First-principles data

TaNiGa₂ in I4/mmm, #139 was studied in rev-vdW-DF2, where its near-Fermi-level density of states (DOS, window half-width ≈ 0.2 eV) equals 1.222 states/eV per atom and its mean Fermi speed equals 2.228 10⁵ m/s.